Calculated properties

When a (0 0 1) slab of parakeldyshite (Na2O7Si2Zr) (NaO-terminated, with SiO beneath) is calculated with DFT-r2SCAN, the change in distance of the outermost O atoms from the slab midplane on relaxation is 0.06 Å and the change in distance of the outermost Na atoms from the slab midplane on relaxation is -0.21 Å.